Simulation summary

crystal & system & method & remark & energy of the adsorbed products relative to the separated reactants [eV] & E(separated products) − E(separated reactants) [eV] & byproduct desorption energy, E_des [eV] \\
\hline
amorphous HfO2 with 6.7 OH per 100 Å² of surface & reaction O-H* + SiCl4 → O-SiCl3* + HCl, lateral cell area: 1.19 nm² & r²SCAN+rVV10 & not checked against measurements; one patch of a glass that a learned potential made & -1.19 & -0.86 & 0.32 \\